Computed values

Formula & Symmetry & Method & Remark & Result & measured \\
\hline
Ca$_3$(BO$_3$)P & P6$_3$/mmc, #194 & r²SCAN & - & compression modulus 72 GPa & - \\
(0001)-oriented Cu$_7$NiO$_4$ surface & R$\bar{3}$m, #166 & r²SCAN & - & E$_{surf}$ 0.91 J m⁻² & - \\
Ti$_4$MoB$_2$HTe & I4/mcm, #140 & GGA-PBEsol & - & density 6.58 g/cc; density of states at the Fermi level 0.29 per eV per atom & - \\
rankinite (Ca$_3$Si$_2$O$_7$) & - & r²SCAN & - & density 2.98 g/cc; energy relative to competing phases 5 meV atom⁻¹; cohesive energy 6.26 eV/atom & density = 2.96 g/cm³ (rankinite) \\
(100)-oriented Ag$_6$Al$_8$S$_{15}$ surface & F23, #196 & r²SCAN+rVV10 & may be polar & E$_{surf}$ 0.45 J m⁻² & - \\
BiCr$_8$TiSn$_7$As$_7$O$_{48}$ & C2, #5 & r²SCAN+U & - & mean atomic volume 10.5 A^3/atom & - \\
BiPtTe & Pca2$_1$, #29 & r²SCAN & - & density 11.63 g/cc; energy relative to competing phases 12 meV atom⁻¹; cohesive energy 3.76 eV/atom; density of states at the Fermi level 0.52 per eV per atom & BiPtTe (maslovite, Pa-3): density = 11.81 g/cm³ \\
HfTi4N5 & I4/m & r²SCAN & - & formation energy -1.91 eV/atom & - \\
AlAsO4 & R-3 & r²SCAN+rVV10 & - & theoretical bandgap 2.87 eV & - \\
Sr$_2$ZrGeO$_6$ & Pnma, #62 & r²SCAN & - & formation energy -2.97 eV/atom & - \\
Sn$_3$O$_2$F$_2$ & C2/c, #15 & r²SCAN+rVV10 & - & theoretical bandgap 0.92 eV & - \\
ScHf$_2$Ge$_3$ & Pnma, #62 & r²SCAN & - & compression modulus 121 GPa & - \\